{"compound": "orthorhombic BaMg5Ag2", "space_group": "Immm, no. 71", "method": "r2SCAN", "ρλ along the worst axis [×10⁻¹⁶ Ω m²]": 17.5}
{"compound": "monoclinic Pd6PtBi2", "space_group": "C2/m, no. 12", "method": "r2SCAN", "σ_abs/V for a small spherical nanoparticle in water at λ = 400–700 nm [μm²/μm³]": 16, "σ_abs/V for a small spherical nanoparticle in water at λ = 700–1350 nm [μm²/μm³]": 4.4}